According to HSE, a complex of a substitutional B impurity and a substitutional Al impurity (B_Si–Al_Si) in Si has a total magnetic moment in charge state 0 of 0 Bohr magnetons. According to r2SCAN + SOC, valence-band holes in Mo2TeSe2S [P3m1] (remark: The undoped crystal's own electrons and holes change the coefficient by 10 μV/K or more up to 10²⁰ per cm³ at 300 K, up to 10²⁰ at 600 K and up to 10²¹ at 900 K, and the second set's often at heavier doping and lower temperature too. Those values hang on the overlap, and on giving electrons and holes the same relaxation time. r2SCAN can close a real gap. HSE06 gives these bands no gap) has a peak thermoelectric power factor per relaxation time at 300 K of 2.9 ×10¹⁰ W/(m K² s), a peak thermoelectric power factor per relaxation time at 600 K of 5.6 ×10¹⁰ W/(m K² s) and a peak thermoelectric power factor per relaxation time at 900 K of 6.4 ×10¹⁰ W/(m K² s). According to r²SCAN, amorphous Sb20Ge5Se58S17 has a static dielectric constant of 13.087. At the r2SCAN + SOC level, valence-band holes in Ni3Ti-type HfPt3 (remark: The undoped crystal's own electrons and holes change the coefficient by 10 μV/K or more up to 10²⁰ per cm³ at 300 K, up to 10²¹ at 600 K and up to 10²¹ at 900 K, and the second set's often at heavier doping and lower temperature too. Those values, of which some even have their sign reversed, hang on the overlap, and on giving electrons and holes the same relaxation time) shows a thermoelectric power (TEP) at 600 K with doping of 1e+18 per cubic centimetre of -9 μV K⁻¹ and a thermoelectric power (TEP) at 600 K with doping of 1e+19 per cubic centimetre of -9 μV K⁻¹. According to r2SCAN+rVV10, Ba2PdAuSb2 [P-6m2] has a V_zz at the Au nucleus of 37.6 ×10²¹ V/m², an asymmetry parameter η of the Au EFG tensor of 0.00, an absolute value of eQV_zz/h at the gold nucleus of 497 MHz and a highest pure quadrupole resonance frequency of gold of 249 MHz. At the r²SCAN level, Sc3IrGa2Al3 [P-62m] shows a V_zz at the Ir nucleus of -9.30 ×10²¹ V/m² and an asymmetry parameter η of the Ir EFG tensor of 0.00. At the r²SCAN level, Sr2RhIrO8 [P-1] shows an asymmetry parameter η of the Rh EFG tensor of 0.29. At the HSE level, a complex of an O-site vacancy and a N-on-O substitution (V_O–N_O) in rhombohedral LaAlO3 (remark: N_O–v_O(+6) may not be converged; shallow levels aren't counted) shows a most positive stable charge state of 6 e. According to r2SCAN with HSE06 band edges, a C-on-O substitution (C_O) in Ba4Ga2O7 [P21/c] (2a site at x = 0, y = 0, z = 0, growth conditions giving the lowest defect formation energy) has a defect formation energy ΔH_D,q (q = +4, E_F = E_V) of -6.49 eV, a defect formation energy ΔH_D,q (q = +3, E_F = E_V) of -3.91 eV and a defect formation energy ΔH_D,q (q = +2, E_F = E_V) of -2.18 eV. At the r²SCAN level, Y2CuAl [Amm2] shows a V_zz at the Cu nucleus of 6.12 ×10²¹ V/m², an asymmetry parameter η of the Cu EFG tensor of 0.24, an absolute value of eQV_zz/h at the copper nucleus of 32.6 MHz, a highest pure quadrupole resonance frequency of copper of 16.4 MHz, a V_zz at the Al nucleus of 2.83 ×10²¹ V/m² and an asymmetry parameter η of the Al EFG tensor of 0.06. At the r2SCAN + SOC level, ScCoNi2Ga4 [R-3m] shows a magnetic anisotropy constant K of -0.019 MJ/m³ and a magnetocrystalline anisotropy (MCA) of -0.013 meV per magnetic atom. According to HSE06 + SOC, YbPo [Fm-3m] has a ratio of electrical conductivity to relaxation time at 600 K without doping of 0.071 ×10¹⁸ per Ω m s and a ratio of electrical conductivity to relaxation time at 900 K without doping of 0.53 ×10¹⁸ per Ω m s.